A neutral N vacancy (next to 6 Sc) in Sc3AlN4 (space group Pm-3m) (32-atom cell, from the pure elements) was studied in DFT (PBE) (remark: doubtful: it includes the strain energy of another functional's geometry), where its defect formation enthalpy ΔH_f equals 3.7 eV.

The neutral Ru vacancy (14-fold site) in Ru3Rh2NiAl6 (space group C2/m, No. 12) (24-atom supercell, elemental reference states) was studied in DFT (PBE), where its defect formation enthalpy ΔH_f equals 1.5 eV.

A neutral Si vacancy (14-fold site) in HfTiSi4 (space group F222) (36-atom cell, from the pure elements) was studied in PET-MAD-S 1.6 (machine-learned potential), where its defect formation enthalpy ΔH_f equals 1.8 eV.

Within r2SCAN meta-GGA, the neutral Lu vacancy in LuAu2In (space group Fm-3m, No. 225) (32-atom supercell, elemental reference states) is found to have a defect formation enthalpy ΔH_f of 2.8 eV.

Within MACE-MPA-0 (machine-learned potential), a neutral monovacancy in body-centered cubic gold (32-atom supercell, elemental reference states) is found to have a defect formation enthalpy ΔH_f of 0.5 eV. Experimentally, Au (Fm-3m) has a vacancy formation energy of 0.95 eV (best value from quenching and positron annihilation).

The neutral Ni vacancy (site 1 of 3) in V13Ni3 (space group P4/mmm, No. 123) (32-atom simulation cell, Ni-rich chemical potentials) was studied in PET-OMat-S (machine-learned potential), where its defect formation enthalpy ΔH_f equals 2.6 eV.

The neutral As vacancy (next to 3 Al and 1 Ga) in CuPt-ordered Ga0.5Al0.5As (space group R3m, No. 160) (28-atom supercell, elemental reference states) was studied in DFT (PBE), where its defect formation enthalpy ΔH_f equals 3.9 eV.

Within DFT (PBEsol), the neutral Hf vacancy (site 2 of 2) in Hf2ZrTa3N6 (space group P3m1, No. 156) (48-atom supercell, elemental reference states) is found to have a defect formation enthalpy ΔH_f of 1.6 eV.

A neutral Al-on-P antisite (next to 4 Al) in InAlP2 (space group P3m1) (32-atom cell, from the pure elements) was studied in PBE+D4 (remark: doubtful), where its defect formation enthalpy ΔH_f equals 3.9 eV.

The neutral Pt vacancy in Cu3Au-type PtCu3 (32-atom simulation cell, Cu-rich chemical potentials) was studied in DFT (PBEsol), where its defect formation enthalpy ΔH_f equals 1.5 eV.

The neutral O vacancy (site 2 of 2) in hexagonal tungsten trioxide (space group P6/mmm, No. 191) (24-atom simulation cell, W-rich chemical potentials) was studied in r²SCAN+rVV10, where its defect formation enthalpy ΔH_f equals 1.5 eV.

The neutral S vacancy in tungstenite (tungsten disulfide) (space group P6_3/mmc, No. 194) (24-atom simulation cell, S-rich chemical potentials) was studied in rev-vdW-DF2, where its defect formation enthalpy ΔH_f equals 3.4 eV.

Within MACE-MPA-0 (machine-learned potential), the neutral O vacancy in tetragonal gamma-lithium aluminate (32-atom supercell, elemental reference states) is found to have a defect formation enthalpy ΔH_f of 6.8 eV.

The neutral O vacancy (4-fold site) in ordered Hf0.75Ti0.25O2 (space group Fmm2, No. 42) (24-atom supercell, elemental reference states) was studied in MACE-MPA-0 (machine-learned potential), where its defect formation enthalpy ΔH_f equals 5.1 eV.

A neutral Cd interstitial in ScCdInO4 (space group R3m) (28-atom cell, from the pure elements) was studied in vdW-DF-C09 (remark: doubtful: it includes the strain energy of another functional's geometry), where its defect formation enthalpy ΔH_f equals 3.3 eV.

Within DFT (PBE), the neutral Si vacancy (next to 2 Ge and 2 Si) in Ge2Si (space group C2/m, No. 12) (36-atom simulation cell, Si-rich chemical potentials) is found to have a defect formation enthalpy ΔH_f of 2.3 eV.

Within DFT-LDA, the neutral O vacancy in stishovite (silica) (24-atom simulation cell, O-rich chemical potentials) (remark: doubtful) is found to have a defect formation enthalpy ΔH_f of 7.1 eV.

Within DFT-LDA, a neutral Se-on-Hg antisite (next to 1 S and 3 Se) in Cd4Hg2SSe5 (space group P3m1) (36-atom cell, from the pure elements) (remark: doubtful: it includes the strain energy of another functional's geometry) is found to have a defect formation enthalpy ΔH_f of 1.6 eV.

A neutral Si vacancy (site 1 of 4) in Ti3IrSi4 (space group Pmc21) (32-atom cell, from the pure elements) was studied in SevenNet-l3i5 (machine-learned potential), where its defect formation enthalpy ΔH_f equals 1.5 eV.

A neutral Pd interstitial in MnP-type PdSi (space group Pnma) (32-atom cell, Si-rich) was studied in DFT (PBEsol), where its defect formation enthalpy ΔH_f equals 2.4 eV.

Within DFT (PBE), a neutral monovacancy (14-fold site) in mercury (space group P6/mmm, No. 191) (27-atom supercell, elemental reference states) is found to have a defect formation enthalpy ΔH_f of 0.1 eV.

Within DFT-LDA, a neutral S vacancy in 2H-MoS2 (space group P63/mmc) (under +1% of biaxial strain in the (0001) plane, 24-atom cell, Mo-rich) (remark: doubtful: it includes the strain energy of another functional's geometry) is found to have a defect formation enthalpy ΔH_f of 2.0 eV.

Within PET-OMat-S (machine-learned potential), a neutral N interstitial in wurtzite AlN (space group P63mc) (36-atom cell, Al-rich) is found to have a defect formation enthalpy ΔH_f of 7.5 eV.

Within r2SCAN meta-GGA, the neutral Si vacancy in ordered Hf0.5Ti0.5GeSi (space group F222, No. 22) (36-atom supercell, elemental reference states) is found to have a defect formation enthalpy ΔH_f of 1.9 eV.